Simulation summary

Compound; Symmetry; Case; Theory; Near-Fermi-level density of states (DOS, window half-width ≈ 0.4 eV) [states/eV per atom]
Ag2BiPSr2; P3m1; neutral missing strontium atom (site 2 of 2), periodic cell with 24 atoms; r²SCAN; 0.225